First-principles data

* a-SiO₂ with a surface OH coverage of 4.1 per nm², Mo(CO)6 adsorbed on a full inhibitor layer of butyltrihydroxysilane (bound by Si(nBu)(OH)3 + H* → SiC4H11O2* + H2O; 2.8 per nm²), simulation cell cross-section 1.45 nm²: transition-state theory on HSE06-D3(BJ)//r2SCAN+rVV10 (remark: not checked against measurements; one patch of a glass that a learned potential made; the slab has a lower form; with estimated vibrations) molecular desorption activation energy from the local Arrhenius slope at 250 °C 0.60 eV, log10(k_des/s⁻¹) for molecular desorption at 150 °C 9.2, log10(k_des/s⁻¹) for molecular desorption at 250 °C 10.6, log10(k_des/s⁻¹) for molecular desorption at 350 °C 11.5